{"formula": "O-precovered W(110) (θ = 0.5 ML, threefold hollows, 2×1 structure)", "case": "reaction Hf(NMe2)4 → C8H23HfN4* + H* (by C-H scission, on the surface's metal atoms; Hf(NMe2)4 = tetrakis(dimethylamido)hafnium) at a full inhibitor layer of butanethiol (bound by BuSH → C4H9S* + ½ H2; 5.3 per nm²), surface cell area 1.70 nm², p = 10 Pa", "xc": "transition-state theory on r2SCAN+rVV10", "remark": "not checked against measurements; from a constrained structure, not a true saddle; the final products' energy is unknown; with estimated vibrations", "log₁₀ of the net reaction rate per surface site (s⁻¹) at 150 °C, side reactions ignored": -46.1, "log₁₀ of the net reaction rate per surface site (s⁻¹) at 250 °C, side reactions ignored": -38.7, "log₁₀ of the net reaction rate per surface site (s⁻¹) at 350 °C, side reactions ignored": -33.6}
{"formula": "bare Co(0001)", "case": "reaction Mo(PhEt)2 → C16H19Mo* + H* (by C-H scission; Mo(PhEt)2 = bis(ethylbenzene)molybdenum), 1.47 nm² cell", "xc": "r2SCAN+rVV10", "C–H separation at the saddle point for the bond that breaks [Å]": 1.64, "lower bound for the imaginary normal-mode frequency of the first-order saddle point [cm-1]": 469}